First-principles data

Within MACE-MPA-0 (machine-learned potential), Ti4GaC2S in P-6m2 is found to have an E_form of -1.0 eV/atom.
RbScMnCl6 in P312 was studied in r2SCAN meta-GGA (remark: without LO-TO splitting), where its top zone-centre optical mode equals 317 1/cm.
Co2RhAl in P4/mmm was studied in HSE06 hybrid DFT, where its minimum optical phonon frequency ω_min at the Γ point (imaginary modes negative) equals 168.0 1/cm.
Co3Ga in I4/mmm was studied in PBEsol+DMFT, where its max. long-lived d moment (PM state) equals 1.607 μB, its largest instantaneous d-shell moment m_inst equals 1.870 μB and its quasiparticle mass enhancement 1/Z equals 5.492.
BaAu in P63/mmc was studied in DFT (PBEsol), where its E_form equals -0.6 eV/atom.
Zn2Pb2Bi3As in C2 was studied in r2SCAN meta-GGA (remark: without LO-TO splitting), where its top zone-centre optical mode equals 229 1/cm.
Sc3GaInN5 in Imm2 was studied in HSE06 hybrid DFT, where its max. Γ phonon freq. (computed cell) equals 670.9 1/cm.
Within r²SCAN+SOC, full-Heusler ScPd2Sn is found to have a density of electronic states g(E) within roughly 0.2 eV on either side of the Fermi level of 0.441 states/eV per atom and an average Fermi velocity of 5.271 10⁵ m/s.
Within HSE06 hybrid DFT, Na3SeO4F in P-43m is found to have a lattice parameter a of 5.040 Å, a calculated density of 2.996 g/cm3 and a mean NN distance of 1.997 Å.
BaLu2O4 in Fd-3m was studied in DFT (PBEsol), where its elastic stiffness coefficient c44 equals 49.52 GPa, its Hill-averaged Poisson ratio equals 0.368, its longitudinal wave velocity of the polycrystalline aggregate equals 4.556 km/s, its polycrystalline transverse sound velocity equals 2.080 km/s and its Debye characteristic temperature from elastic data equals 274.5 K.
Within PET-OMat-S+D3(BJ) (machine-learned potential), Ca6SSe5 in C2/m is found to have a cell volume per atom of 25 A^3/atom.
Within DFT (PBEsol), CoCuAl in I4mm is found to have a directionally averaged resistivity–mean free path product of 11.76 10⁻¹⁶ Ω m², a product of resistivity and electron mean free path in the ab plane of 12.20 10⁻¹⁶ Ω m², a bulk resistivity × MFP, c direction of 10.97 10⁻¹⁶ Ω m², a Hill-averaged Poisson ratio of 0.300, a longitudinal wave velocity of the polycrystalline aggregate of 6.279 km/s and a polycrystalline transverse sound velocity of 3.358 km/s.
Within MACE-MPA-0 (machine-learned potential), MoB3 in R-3m is found to have an E_form of -0.2 eV/atom.
Within PET-OMat-S (machine-learned potential), In4GaAsP4 in R3m is found to have a cell volume per atom of 26 A^3/atom.
MoTeSe in Cm was studied in DFT-LDA, where its E_form equals -0.4 eV/atom.
Ba2Cd2As2O in I4/mmm was studied in DFT (PBEsol), where its minimum optical phonon frequency ω_min at the Γ point (imaginary modes negative) equals 38.43 1/cm.